First-principles data

WNi12Sn2Te2 (Amm2, #38) by DFT-PBEsol → shear modulus of elasticity 51 GPa, E 129 GPa
CsCuMo3O10 (P21/m) by r2SCAN+U → shear modulus of elasticity 18 GPa, E 50 GPa
Al (Pm, #6) by DFT-r2SCAN → shear modulus of elasticity 28 GPa, E 72 GPa; vs experiment: Al (Fm-3m): shear modulus = 26 GPa (bulk); Al (fcc, Fm-3m): Young's modulus = 72 GPa (293 K)
Cs2Ba2SrO4 (C2/m, #12) by r2SCAN+rVV10 → shear modulus of elasticity 13 GPa, E 34 GPa
CrB-type MnB by DFT-r2SCAN → shear modulus of elasticity 197 GPa, E 469 GPa
Li2Rh2ZnAl2Si (P-4m2, #115) by DFT-r2SCAN → shear modulus of elasticity 53 GPa, E 140 GPa
Hf4ZrC5 (I4/m, #87) by DFT-r2SCAN → shear modulus of elasticity 189 GPa, E 451 GPa
HgZnSn2P4 (I-4, #82) by r2SCAN+rVV10 → shear modulus of elasticity 37 GPa, E 96 GPa
KGaHf2O6 (Cmcm) by r2SCAN+rVV10 → shear modulus of elasticity 37 GPa, E 94 GPa
Nd(IO3)3 (P21/c, #14) by DFT-r2SCAN → shear modulus of elasticity 25 GPa, E 61 GPa
WO2Cl2 (Cc, #9) by r2SCAN+D4 → shear modulus of elasticity 16 GPa, E 42 GPa
BaCuGa (P213, #198) by DFT-r2SCAN → shear modulus of elasticity 20 GPa, E 51 GPa
LiGeSi3As4 (P2/m, #10) by r2SCAN+rVV10 → shear modulus of elasticity 19 GPa, E 47 GPa
Cu2P (Fm-3m, #225) by DFT-r2SCAN → shear modulus of elasticity 50 GPa, E 134 GPa
FeCo4ZnSi2 (P4/mmm) by DFT-r2SCAN → shear modulus of elasticity 109 GPa, E 283 GPa
Ba2NiGe2 (P21/m, #11) by DFT-r2SCAN → shear modulus of elasticity 14 GPa, E 37 GPa